Simulation summary

crystal, case, theory, Bader effective charge of ruthenium in the ground state [e], "Bader charge on Ru in the core-hole state, including the charge of the hole [e]", Bader electrons gained by the adsorbate upon core-hole creation (overestimates the charge transfer)
"O-precovered Ru(0001) (0.25 ML, hcp sites, 2×2)", "Ru atom (bonded to 10 C) of intact adsorbed Ru(EtCp)2, coverage = 0.99/nm2", r2SCAN on r2SCAN+rVV10 geometries, 0.62, 0.36, 0.58